BLYP run on BaZnHgAlGe (C2) (remark: doubtful: it includes the strain energy of another functional's geometry) finished: mixing energy relative to BaZn₂AlGe and BaHg₂AlGe in the Imm2 structure = -22.80 meV per atom